Computed values

Calculations on NbW3Co4Ge4 (Pm) with DFT-HSE06 yield an energy of formation of 0.06 eV/atom. With HISS, we obtain for a neutral Ge-on-Hf antisite (site 2 of 2) in Hf2TiGeO8 (P2) (36-atom cell) a calculated widest gap near the Fermi level of 5.514 eV and a calculated gap between filled and empty levels of 5.514 eV. With DFT-r2SCAN, we obtain for FePt2Pd2Ni3 (P2/m) a lattice constant a of 4.690 Å, a lattice constant b of 2.705 Å, a lattice constant c of 8.575 Å, a density of 12.95 g/cm³, a mean distance to the nearest neighbour of 2.613 Å and a β of the conventional cell of 100.2 °. With DFT (LDA), we obtain for a Ga dopant on an In site (GaIn) in MgAgCuIn (F-43m) (1 in 8) a density of states within about 0.4 eV of the Fermi level of 0.229 states/eV per atom. Calculations on BeZn4S5 (I-4m2) with DFT-PBEsol yield a mean electron mass of 0.21 m_e. With N12, we obtain for a neutral vacant S site (Va_S) (next to 1 Mo and 2 V) in a sheet of MoVS4 (36-atom cell) a work function of 5.59 eV. With GAM, we obtain for the (110) facet of Fe3Co2Ni3 (P4mm) (5.2 Å film) a net moment of 1.81 μB/atom. With DFT-PBEsol, we obtain for Y4Nb2Ir8GaSi5 (C2) (close pair) a density of states within about 0.4 eV of the Fermi level of 0.557 states/eV per atom and an interaction energy of the pair (negative for attraction) of 0.083 eV. Calculations on an Ir dopant on a Mo site (IrMo) in A15 trimolybdenum silicide (Pm-3n) (1 in 24) with vdW-DF-cx yield a density of states within about 0.4 eV of the Fermi level of 0.529 states/eV per atom. Calculations on an Au dopant on a Cd site (AuCd) in Cd2ZnSe3 (Imm2) (1 in 10) with DFT-HSE06 (remark: doubtful: it includes the strain energy of another functional's geometry) yield a substitution energy of 2.66 eV. With MACE-MPA-0 (machine-learned potential), we obtain for LiMnF4 (P21/c) a volume of 11.8 Å³/atom. With optPBE-vdW, we obtain for the (101) facet of Ti5AlPb2 (I4/mcm) (11.6 Å film) a density of states within about 0.2 eV of the Fermi level of 1.326 states/eV per atom.